Calculated properties

| formula | system | theory | remark | result |
|---|---|---|---|---|
| fluorinated monoclinic HfO2(-111), with 18.3 F per nm² | surface F atom (bonded to Hf; 0.5 Å below the adsorbate-free surface's top heavy atom) beside intact adsorbed BF3, coverage 0.76 per nm² | r2SCAN+rVV10 | the surface is metastable, as it has a lower form; a bond of the surface opens | bond length F-Hf 1.91 Å |
| GaN(10-10), with one F on each top Ga and one H on each top N | surface F atom (bonded to Hf of the adsorbate; accepting an H bond from N; 0.8 Å above the adsorbate-free surface's top heavy atom) beside reacted HfCl4 (turned into Cl4FHf (with F from the slab, on F and Ga)), at a coverage of 1.01/nm² | r2SCAN+rVV10 | other products may be lower | bond length F-Hf (to the adsorbate) 1.95 Å; hydrogen-bond length from H to its acceptor (accepted from N) 2.17 Å |